Simulation summary

Within rev-vdW-DF2, the reaction Ru(PhEt)(chd)(g) → Ru(s) + 5/6 cyclo[C(CHCH2)CHCHCHCHCH](g) + C6H6(g) + 4/3 CH4(g) (PhEt: ethylbenzene, chd: 1,3-cyclohexadiene) (remark: this method missed its lab check, putting depositions too far uphill) is found to have a reaction energy without zero-point or thermal corrections of -1.07 eV, a Gibbs reaction energy at 200 °C, all gases at 1 bar each of -2.88 eV, a Gibbs reaction energy at 300 °C, all gases at 1 bar each of -3.22 eV and a Gibbs reaction energy at 400 °C, all gases at 1 bar each of -3.57 eV.

Within r2SCAN+rVV10//rev-vdW-DF2, the reaction MoH2Cp2(g) + 5/6 (CH3)3CNH2(g) → Mo(s) + 7/3 cyclo[CH2CH2CH2CHCH](g) + 5/6 CH3CN(g) (remark: this method missed its lab check, putting depositions too far uphill) is found to have a reaction energy without zero-point or thermal corrections of 0.24 eV, a Gibbs reaction energy at 200 °C, all gases at 1 bar each of -0.81 eV, a Gibbs reaction energy at 300 °C, all gases at 1 bar each of -1.04 eV and a Gibbs reaction energy at 400 °C, all gases at 1 bar each of -1.27 eV.